First-principles data

When intermetallic NiCd (Fd-3m) is calculated with r²SCAN, the magnetic moment per atom is 0.2 μB/atom.
We ran r²SCAN on Ga4GeS4 (Pa-3) and found that its volume is 21 Å³/atom.
We ran HSE on indium aluminum oxide (InAlO3) (P63/mmc) and found that its theoretical bandgap energy is 4.1 eV.
When KLi2FeO3 (Cmcm) is calculated with r2SCAN+U, by a search for non-collinear orders, the net magnetic moment (non-collinear calculation) is 0.00 μB per formula unit.
When cesium palladium arsenide (Cs2PdAs2) (Cmcm) is calculated with HSE, the theoretical bandgap energy is 0.0 eV.
When Nowotny–Juza LiMgAs is calculated with AFQMC on cohesion (against r2SCAN), the AFQMC correction to E_coh is -0.01 eV atom⁻¹.
When platinum silver silicide (Pt5AgSi) (P4/mmm) is calculated with r²SCAN, the volume is 16 Å³/atom.
We ran DD-r2SCANH with spin-orbit coupling on Cu2ZnSiTe2Se2 (C2) and found that its theoretical bandgap energy is 1.2 eV.
We ran r2SCAN+rVV10 on a (010) slab of tantalum nickel telluride (TaNiTe2) (Pmna) (spin-paired calculation) and found that its surface energy is 0.2 J/m2.
We ran GGA-PBEsol on strontium copper phosphide (Sr2Cu6P5) (I4/mmm) and found that its formation energy is -0.5 eV atom⁻¹.
We ran r²SCAN on CsCl-type MgPd (Pm-3m) and found that its ρ_calc is 6.91 g cm⁻³, its formation energy with respect to competing phases is -78 meV atom⁻¹, its atomisation energy per atom is 3.62 eV atom⁻¹ and its D(EF) is 0.40 per eV per atom.
When ZrSn2O6 (P-31m) is calculated with r²SCAN, the volume is 12 Å³/atom.